Simulation summary

r2SCAN+rVV10 run on La5Au2Bi [I4/mcm] finished: elastic shear modulus = 17 GPa, Young modulus = 46 GPa
r²SCAN run on YPdAl [Pnma] finished: elastic shear modulus = 33 GPa, Young modulus = 89 GPa
r2SCAN+rVV10 run on BaHf9N12 [C2/m] finished: elastic shear modulus = 70 GPa, Young modulus = 179 GPa
r2SCAN+rVV10 run on KIr2B2 [I4/mmm] finished: elastic shear modulus = 46 GPa, Young modulus = 116 GPa
r²SCAN run on V2SiC [P63/mmc] finished: elastic shear modulus = 130 GPa, Young modulus = 326 GPa
r2SCAN+U+rVV10 run on Mg3CoO4 [Pm-3m] finished: elastic shear modulus = 123 GPa, Young modulus = 300 GPa
r²SCAN run on MgTiPt2 [Pmmn] finished: elastic shear modulus = 57 GPa, Young modulus = 155 GPa
r²SCAN run on Zr2Co3Al [P4_332] finished: elastic shear modulus = 46 GPa, Young modulus = 125 GPa
r²SCAN run on PrNb3O9 [Pna2_1] finished: elastic shear modulus = 89 GPa, Young modulus = 228 GPa
r²SCAN run on PtGaSi [R-3m] finished: elastic shear modulus = 23 GPa, Young modulus = 65 GPa
r²SCAN run on Mn4ScN5 [I4/m] finished: elastic shear modulus = 120 GPa, Young modulus = 300 GPa
r²SCAN run on ErRu3Si2 [Imma] finished: elastic shear modulus = 76 GPa, Young modulus = 203 GPa